| Formula | Space group | System | Functional | Remark | Surface energy [J/m²] |
|---|---|---|---|---|---|
| BaAu3Si | R3m | (11-20) surface, 10.1 Å film | r2SCAN meta-GGA | doubtful: the cells may differ in a second way, such as a distortion that only some of them made, so their differences needn't come from the stated change | 0.82 |